Formula	Case	Theory	Remark	Mean F-Ga ICOHP (added F bonded to 1 Ga and 1 H) [eV]	Mean F-Ga bond order ICOBI (added F bonded to 1 Ga and 1 H)	Mean F-H ICOHP (added F bonded to 1 Ga and 1 H) [eV]	Mean F-H bond order ICOBI (added F bonded to 1 Ga and 1 H)
a rearranged form of fluorinated β-Ga2O3(010), with terminal F and bridging F, after adsorbing 1.5 HF per nm²	1.37 nm² cell	r2SCAN+rVV10	a rebuilt layer, which a real surface needn't reach; from a provisional projection	-3.46	0.29	-8.33	0.56